crystal	space group	functional	result
Zr4Hf3MgN8	R-3m, #166	DFT (r2SCAN)	wavelength of the reflectance dip 420 nm; dip reflectivity R_dip 9 %
MnSb4Se7	C2/m, #12	hybrid DFT (HSE06)	computed bandgap 0.74 eV
Tl3OAt	P6_3/mmc, #194	r²SCAN+rVV10	electron band mass 0.24 m0
Au4Ag	I4/m, #87	DFT (r2SCAN)	nearest-neighbour bond length d(Ag–Au) 2.91 Å; minimum Au–Au interatomic distance 2.91 Å
NpPtBaO6	P312, #149	DFT (r2SCAN)	total magnetic moment per atom 0.11 μ_B/atom
V2TaTiGe2	P4mm, #99	DFT (r2SCAN)	hydrostatic bulk modulus 166 GPa
Au5Ag2Ba4	P2/m, #10	DFT (r2SCAN)	Ba 5d PDOS at E_F (states/eV/Ba atom) 0.41; Ag 4d PDOS at E_F (states/eV/Ag atom) 0.019; Au 5d PDOS at E_F (states/eV/Au atom) 0.023
Ru5Zr2GeSi2	P4/mbm, #127	DFT (r2SCAN)	reflectance at 450 nm 50 %; reflectance at 550 nm 46 %; reflectance at 633 nm 51 %; reflectance at 650 nm 52 %
SrNb3S6	P63/mcm	DFT (r2SCAN)	mean atoms-in-molecules (AIM) basin volume for Sr 20.8 Å3; mean atoms-in-molecules (AIM) basin volume for Nb 13.1 Å3; mean atoms-in-molecules (AIM) basin volume for S 26.5 Å3
Zr2FeSi2	Immm	DFT (r2SCAN)	number of 4d electrons per zirconium atom in filled states 3.2; occupied Zr 4d band center relative to the Fermi level -2.03 eV; number of 3d electrons per iron atom in filled states 6.8; occupied Fe 3d band center relative to the Fermi level -2.45 eV; number of 3p electrons per silicon atom in filled states 3.0; occupied Si 3p band center relative to the Fermi level -3.42 eV
C19H24N4O2	P1, #1	r²SCAN+rVV10 shifted to the HSE06 gap	refractive index at 589 nm for light polarized at 45° to a 1.60; refractive index n at 29° from [010] (λ = 589 nm) 1.77; refractive index at 589 nm at 50° to the c axis 1.84
Zr3MnRh2	Cmmm	DFT (r2SCAN)	unscreened plasma frequency 4.07 eV; RMS Fermi velocity 3.57 ×10⁵ m/s; ρ_0 × λ 11.9 ×10⁻¹⁶ Ω m²; minimum plasma energy ħω_p 3.97 eV; largest intraband plasma frequency 4.17 eV; best-axis ρλ 11.3 ×10⁻¹⁶ Ω m²
Ga4La3Si6	P-3m1, #164	DFT (r2SCAN)	interband ε_2 averaged over 800–2500 nm 31
ZnAgYLa	F-43m, #216	DFT (r2SCAN)	unscreened plasma frequency 3.88 eV; RMS Fermi velocity 4.68 ×10⁵ m/s; ρ_0 × λ 15.6 ×10⁻¹⁶ Ω m²
Cs2Br5Cl12	C2/m	hybrid DFT (HSE06)	computed smallest direct gap 0.68 eV
Sc6SiTe2	Pnma, #62	DFT (r2SCAN)	shear modulus 50.1 GPa; modulus of elasticity 123 GPa; Poisson ratio (ν) 0.23; ρ 4.47 g/cc; hydrostatic bulk modulus 74.6 GPa; universal anisotropic index 0.23
CoFeHfB2	I-4m2, #119	DFT (r2SCAN)	magnetic moment at the Fe site 2.20 μB; magnetic moment at the Co site 0.99 μB; magnetic moment at the B site -0.04 μB
UCs6S6	R-3, #148	r²SCAN+rVV10	shear modulus 11.1 GPa; modulus of elasticity 28.9 GPa; Poisson ratio (ν) 0.30; ρ 4.60 g/cc; hydrostatic bulk modulus 22.7 GPa; universal anisotropic index 2.1
AuBi3O6	Cmc2_1, #36	DFT (r2SCAN)	number of 2p electrons per oxygen atom in filled states 5.0; centroid of the occupied O 2p PDOS (E_VBM = 0) -2.90 eV
V3LaSr2O9	C2/m, #12	r²SCAN+U	C44 103 GPa; C55 109 GPa; C66 107 GPa; C15 6.4 GPa; C25 7.4 GPa; C35 3.3 GPa
In3BiS4	Cc, #9	r²SCAN+rVV10	V_zz(Bi) 89.7 ×10²¹ V/m²; (V_xx − V_yy)/V_zz at the Bi site 0.74; Bi quadrupolar coupling magnitude 915 MHz; Bi NQR frequency ν_NQR (highest line) 145 MHz
C15H18N2	P-1, #2	r²SCAN+rVV10	E above hull 115 meV/atom; E_coh 4.86 eV atom⁻¹; ρ 1.25 g/cc
NiThSi	I4_1md, #109	DFT (r2SCAN)	interband ε_2 averaged over 800–2500 nm 34
Co2Sc5Sb	I4/mcm, #140	DFT (r2SCAN)	density of states at the Fermi energy including spin-orbit interaction 0.70 per eV per atom